vacuum-separated ZrO<sub>2</sub> (101) slab containing 7 cation planes and constructed from the non-centrosymmetric orthorhombic structure (space group Pca2_1), polar axis c, bare by HSE06 on r2SCAN+rVV10 geometries (remark: this method missed its lab check; it may have no barrier to the lower form; only metastable; the k-mesh can miss a band edge) → ionisation energy (from the bulk band edge, polarization's positive face) 6.71 eV, ionisation energy (from the bulk band edge, polarization's negative face) 8.28 eV
vacuum-separated HfO<sub>2</sub> (111) slab containing 5 cation layers and constructed from the monoclinic structure (space group P21/c), with 4 × (O added as a peroxide) on each face per 49 Å² cell by one-shot HSE06 on r2SCAN+rVV10 orbitals and geometries (remark: this method missed its lab check; the k-mesh can miss a band edge) → ionisation energy (from the bulk band edge, mean of both faces) 9.20 eV